Computed values

PBEsol run on PbMgSe2 [R3m] finished: softest optical mode frequency at q = 0 (negative if unstable) = 74.96 cm⁻¹